DFT results

Formula & System & Theory & Remark & Log10 of the net rate per site in s⁻¹, ignoring competing reactions (150 °C) & Log10 of the net rate per site in s⁻¹, ignoring competing reactions (250 °C) & Log10 of the net rate per site in s⁻¹, ignoring competing reactions (350 °C) & Log10 of the net rate per site in s⁻¹, ignoring competing reactions (450 °C) \\
\hline
methylated amorphous SiO2 (a model of SiOCH), with 2.8 Si-CH3 and 1.4 OH per nm², carrying the product of O-H* + Ru(EtCp)2 → O-Ru(EtCp)* + EtCpH & reaction Ru(EtCp)* + H2 → RuH(EtCp)* + H* (with that H on an atom that held the fragment), 1.45 nm² cell, gas at 10 Pa & transition-state theory on rev-vdW-DF2//r2SCAN+rVV10 & not checked against measurements; one patch of a glass that a learned potential made; the precursor's own reaction is doubtful; the product can fall back, so it assumes a further step that takes 1 s; the slab may have a lower form & -17.4 & -16.0 & -15.1 & -14.4 \\